DFT results

DFT-r2SCAN gives ScInS2 in R-3m, No. 166 a volume of 22.7 Å³/atom.
r2SCAN+rVV10 predicts that NaMnBi in P63mc, No. 186 has a magnetization M of 0.00 μ_B/atom.
DFT-r2SCAN predicts that sulvanite Cu3NbSe4 has a r2SCAN-calculated ε_inf of 6.56.
DFT-PBEsol gives YCd2 in P6/mmm a magnetization M of 0.00 μ_B/atom.
r2SCAN+rVV10 gives SnPO3F in P-3 a crystallographic density Dx of 3.44 g/cc, an energy relative to the most stable decomposition products of 73 meV atom⁻¹ and an E_coh per atom of 4.94 eV/atom.
DFT-r2SCAN predicts that Ti3Ir2Ga3 in P-62m, No. 189 has a volume of 15.7 Å³/atom.
DFT-HSE06 gives AgAsSe2 in R-3m, No. 166 a theoretical Eg^dir of 1.25 eV. When AgAsSe2 (rocksalt (B1), Fm-3m) is measured, the band gap is 0.9 eV.
DFT-PBEsol gives NaHf2N3 in Immm, No. 71 a theoretical Eg^dir of 1.09 eV.
DD-r2SCANH with spin-orbit coupling gives ordered TlI0.5Cl0.5 in R-3m, No. 166 a theoretical electronic band gap of 2.96 eV.
the Bethe-Salpeter equation (on r2SCAN's bands) predicts that PI3 in P63cm, No. 185 (gap: HSE06) has a S1 exciton binding energy (BSE) of 0.526 eV, an energy of the first bright exciton relative to the lowest singlet exciton of 373 meV, a total oscillator strength of the lowest bright exciton of 1.31 per nm³, an oscillator strength of the first bright exciton along its strongest polarization direction of 3.9 per nm³ and a singlet–triplet energy gap ΔEST of 311.9 meV.
DFT-r2SCAN gives CaHg2P2 in P-3m1, No. 164 a magnetization M of 0.00 μ_B/atom.
DFT-r2SCAN gives LiMnP in R-3m an electron density-of-states effective mass of 2.97 m_0, an electron effective mass in the lightest direction of 1.02 m_0, a maximum directional electron effective mass of 2.69 m_0, an energy separation to the next conduction band at the CBM of 0.43 eV, a density of states effective mass of holes mdh of 2.82 m_0 and a smallest principal effective mass of holes of 1.21 m_0.
DFT-r2SCAN predicts that PdCuZn in Cmmm has a formation energy of -0.35 eV/atom.
G0W0 with the Wannier-Mott model (from r2SCAN) predicts that NaSiC2 in P-3m1, No. 164 (remark: with the binding by the Wannier-Mott model) has a theoretical G0W0+BSE optical gap of 2.37 eV.
DFT-HSE06 predicts that Na2B2O3(OH)2 in P2/c, No. 13 has a magnetization M of 0.00 μ_B/atom.
DFT-r2SCAN gives Dy2NiAs2 in P63/mmc, No. 194 a volume of 20.4 Å³/atom.
DFT-r2SCAN gives BaGaH5 in P21212, No. 18 a crystallographic density Dx of 3.96 g/cc, an energy relative to the most stable decomposition products of 32 meV atom⁻¹ and an E_coh per atom of 2.67 eV/atom.
DFT-r2SCAN predicts that PbAl2O4 in Ama2, No. 40 has a crystallographic density Dx of 5.42 g/cc, an energy relative to the most stable decomposition products of 5 meV atom⁻¹ and an E_coh per atom of 5.77 eV/atom. As measured, PbAl2O4 (P21) has a density of 5640 kg/m³, or 5.64 g/cm³.
HSE06, on the structure from r2SCAN gives CsBiPtO3 in C2/m an electronic contribution to the relative permittivity at the HSE06 level of 3.68.
a symmetry test for piezoelectricity predicts that rocksalt BaO in Fm-3m, No. 225 has a magnitude of the longitudinal piezoelectric coefficient d33 along c of 0.0 pC/N, a maximum thickness-extensional electromechanical coupling k_t² of 0.0 %, a maximum longitudinal piezoelectric coefficient d33 of 0.0 pC/N, a largest e33 over all crystal orientations of 0.00 C/m2, a largest thin-film transverse piezoelectric coefficient e31,f of 0.00 C/m2 and a maximum longitudinal piezoelectric voltage coefficient of 0 mV m/N.
DFT-r2SCAN predicts that Nd3Th2C4 in Immm, No. 71 has a formation energy of -0.24 eV/atom.
an optimally tuned hybrid with spin-orbit coupling predicts that chalcopyrite CdSiAs2 has a theoretical electronic band gap of 1.41 eV. In the lab, CdSiAs2 (I-42d) shows a band gap of 1.6 eV.
DFT-r2SCAN gives LaMg2Pd in Cmcm, No. 63 a frequency of the highest optical mode at q = 0 neglecting LO–TO splitting of 246 1/cm, a lowest optical phonon frequency of 68 1/cm and a ν(La) for oscillation in unison with its own images of 88 1/cm.
PBEsol, from the optical spectrum gives Li3Pd2Bi2 in R3m, No. 160 (wavelength: 633, thickness: 10) a Drude plasma frequency of 5.91 eV.
r2SCAN+rVV10 predicts that K2Se5 in Cmcm has a formation energy of -0.69 eV/atom.
r2SCAN+D3 gives Y(NH2)3 in P63/m, No. 176 a magnetization M of 0.00 μ_B/atom.
vdW-DF3-opt2 predicts that RuAsP in Pmn21 has a formation energy of -0.50 eV/atom.
DFT-HSE06 gives HoZnCH in P4/nmm, No. 129 (remark: 4f levels left out) a theoretical Eg^dir of 0.63 eV.
DFT-HSE06 gives Th3P4-type Th3As4 a magnetization M of 0.00 μ_B/atom.
r2SCAN+D4 gives AuSeCl in P21/c, No. 14 a theoretical electronic band gap of 1.28 eV.
DFT-r2SCAN predicts that KScSe2 in R-3m, No. 166 (window: 50 130) has a frequency of the strongest IR mode between 50 and 130 cm⁻¹ of 109 1/cm, an IR intensity of the strongest mode between 50 and 130 cm⁻¹ of 7 km/mol per formula unit, a volume-normalized sum of IR mode intensities from 50 to 130 cm⁻¹ of 0.07 km/mol per Å³, an intensity of the strongest IR band in the 50–130 cm⁻¹ region relative to the total IR intensity at all frequencies of 0.0 % and a frequency of the highest optical mode at q = 0 neglecting LO–TO splitting of 279 1/cm.
DFT-r2SCAN predicts that ScMgAu3 in I4mm, No. 107 has a volume of 18.2 Å³/atom.